H-terminated Si(110) (one H per surface Si atom), etch step (*Si)(*SiH)SiF2 + HF(g) + HF(g) → (*SiH)SiF3 + *SiH + HF(g) (HF breaking the Si-Si back bond, with a second HF as the proton's relay; once the site has reacted with 1 HF), lateral cell size: 1.25 nm²; HSE06-D3(BJ)//r2SCAN+rVV10 (remark: not checked against measurements); co-adsorption energy of both molecules before reaction (negative if bound) -0.66 eV; reaction energy (from the separated reactants to the separated products) -1.76 eV; reaction energy (from the separated reactants to the adsorbed products, before desorption) -1.84 eV; desorption energy of the gaseous product 0.09 eV
amorphous InGaZnO4 (6.9 OH/nm²), etch step *Ga + *OH + HCl(g) + H2O(g) → *Ga-Cl + H2O(g) + H2O(g) (HCl turning OH into H2O, with H2O as the proton's relay, with its Cl going to Ga), in-plane supercell area: 1.16 nm2; ωB97M-V//r2SCAN+rVV10 (remark: not checked against measurements; one patch of a glass that a learned potential made; the surface is metastable, as it has a lower form); co-adsorption energy of both molecules before reaction (negative if bound) -0.96 eV; reaction energy (from the separated reactants to the separated products) -0.78 eV; reaction energy (from the separated reactants to the separated products, at the best site found) -0.82 eV; reaction energy (from the separated reactants to the adsorbed products, before desorption) -1.82 eV; desorption energy of both gaseous products 1.04 eV
H-terminated Ge(110) (one H per surface Ge atom), etch step (*Ge)(*GeH)2GeH + H2O(g) + H2O(g) → (*Ge)(*GeH)2Ge(OH) + H2(g) + H2O(g) (H2O replacing H, with a second H2O as the proton's relay), lateral cell size: 1.36 nm²; RPBE//r2SCAN+rVV10 (remark: not checked against measurements); co-adsorption energy of both molecules before reaction (negative if bound) -0.13 eV; reaction energy (from the separated reactants to the separated products) 0.10 eV; reaction energy (from the separated reactants to the adsorbed products, before desorption) 0.01 eV; desorption energy of both gaseous products 0.09 eV
H-covered 4H-SiC(0001) with one adatom bound to each topmost Si, etch step (*C)3SiH + H2O(g) + H2O(g) → (*C)3Si(OH) + H2(g) + H2O(g) (H2O replacing H, with a second H2O as the proton's relay), lateral cell size: 0.98 nm²; r2SCAN+rVV10 (remark: not checked against measurements; on the hexagonally stacked one of this polytype's two terraces); co-adsorption energy of both molecules before reaction (negative if bound) -0.47 eV; reaction energy (from the separated reactants to the separated products) -0.97 eV; reaction energy (from the separated reactants to the adsorbed products, before desorption) -1.26 eV; desorption energy of both gaseous products 0.30 eV
SiO2(101) (α-cristobalite) with a surface hydroxyl density of 4.9 nm⁻² in the form of single silanols, etch step (*O)3SiF + HF(g) + H2O(g) → (*O)2SiF2 + *OH + H2O(g) (HF breaking the Si-O back bond, with H2O as the proton's relay), in-plane supercell area: 1.63 nm2; RPBE//r2SCAN+rVV10 (remark: not checked against measurements); co-adsorption energy of both molecules before reaction (negative if bound) -0.76 eV; reaction energy (from the separated reactants to the separated products) 0.45 eV; reaction energy (from the separated reactants to the separated products, at the best site found) -0.06 eV; reaction energy (from the separated reactants to the adsorbed products, before desorption) 0.31 eV
InP(100)-(2×2), ending in P dimers with one H each, etch step *In + *PH + HF(g) + HF(g) → *In-F + *PH-H + HF(g) (HF splitting its H-F bond over In and PH, with a second HF as the proton's relay), in-plane supercell area: 1.39 nm2; ωB97M-V//r2SCAN+rVV10 (remark: not checked against measurements); co-adsorption energy of both molecules before reaction (negative if bound) -0.91 eV; reaction energy (from the separated reactants to the separated products) -0.58 eV; reaction energy (from the separated reactants to the adsorbed products, before desorption) -1.06 eV; desorption energy of the gaseous product 0.48 eV
fluorinated anatase TiO2(101), with 5.2 terminal F and 5.2 bridging F per nm², etch step *TiF2 + *O + HF(g) + H2O(g) → *TiF2-F + *O-H + H2O(g) (HF splitting its H-F bond over TiF2 and O, with H2O as the proton's relay), in-plane supercell area: 1.16 nm2; RPBE//r2SCAN+rVV10 (remark: not checked against measurements); co-adsorption energy of both molecules before reaction (negative if bound) 0.01 eV; reaction energy (from the separated reactants to the separated products) 1.29 eV
Si0.5Ge0.5(100) with coadsorbed OH (on every dimer Si) and H (on every dimer Ge) in an alternating-side pattern along the row, etch step (*Ge)(*GeH)(*Si)Si(OH) + HF(g) + H2O(g) → (*GeH)(*Si)SiF(OH) + *GeH + H2O(g) (HF breaking the Si-Ge back bond, with H2O as the proton's relay), reactant geometry at Si: r(Si–O) = 1.66, r(Si–Si) = 2.36, r(Si–Ge) = 2.39 and 2.47 Å, scissile bond 2.39 Å, A_cell = 1.22 nm²; rev-vdW-DF2//r2SCAN+rVV10 (remark: not checked against measurements; one random arrangement of the alloy); co-adsorption energy of both molecules before reaction (negative if bound) -1.21 eV; reaction energy (from the separated reactants to the separated products) -0.60 eV; reaction energy (from the separated reactants to the adsorbed products, before desorption) -1.04 eV; desorption energy of the gaseous product 0.43 eV
β-Si3N4(0001) with 6.0 NH2 and 6.0 NH per nm², etch step (*N)2(*NH)Ge(NH2) + HF(g) + H2O(g) → (*N)2(*NH)GeF + H2O(g) + NH3(g) (HF replacing NH2, with H2O as the proton's relay; Ge in place of the reacting Si atom), 1.50 nm² cell; rev-vdW-DF2//r2SCAN+rVV10 (remark: not checked against measurements); co-adsorption energy of both molecules before reaction (negative if bound) -1.28 eV; reaction energy (from the separated reactants to the separated products) -0.59 eV; reaction energy (from the separated reactants to the adsorbed products, before desorption) -1.27 eV; desorption energy of both gaseous products 0.69 eV
hydroxylated monoclinic ZrO2(-111), with 4.5 bridging OH per nm², etch step *Zr + *OH + HF(g) + H2O(g) → *Zr-F + H2O(g) + H2O(g) (HF turning OH into H2O, with H2O as the proton's relay), 1.33 nm² cell; r2SCAN+rVV10 (remark: not checked against measurements); co-adsorption energy of both molecules before reaction (negative if bound) -2.22 eV; reaction energy (from the separated reactants to the separated products) -0.51 eV; reaction energy (from the separated reactants to the adsorbed products, before desorption) -2.39 eV; desorption energy of both gaseous products 1.88 eV
amorphous HfO2 with 6.7 F per nm², etch step *HfF4 + *O + HF(g) + HF(g) → *HfF4-F + *O-H + HF(g) (HF splitting its H-F bond over HfF4 and O, with a second HF as the proton's relay), at a site where one Hf atom starts bonded to O at 1.96, O at 2.03, O at 2.03, F at 2.16, F at 2.18, F at 2.25, F at 2.43 Å, 1.19 nm² cell; ωB97M-V//r2SCAN+rVV10 (remark: not checked against measurements; one patch of a glass that a learned potential made; one site of one small amorphous model; the surface is metastable, as it has a lower form); co-adsorption energy of both molecules before reaction (negative if bound) -1.61 eV